- hexagonal Zr₂TaB₆ [P6/mmm, hexagonal]: DFT (PBE) net spin moment 0.00 μB per atom
- Na6OTe2 [Fm-3m]: r2SCAN+rVV10 net spin moment 0.00 μB per atom
- hexagonal Hf₃Zr₂FeSb₃ [P6̄2m, hexagonal]: r2SCAN+rVV10 net spin moment 0.00 μB per atom
- monoclinic K₂W₃Mo₃Te₆ [Pm, monoclinic]: r2SCAN+rVV10 net spin moment 0.00 μB per atom